Q: What does HSE06 give for Pb1 Se3 Zr1 (Amm2)?
A: The calculated smallest direct gap is 1.591 eV.

Task: estimate the PET-OMat-S (machine-learned potential) result for In1 Ru4 Zr5 (P4/mmm).
Answer: lowest optical phonon at the zone centre (negative if imaginary) 44.13 cm⁻¹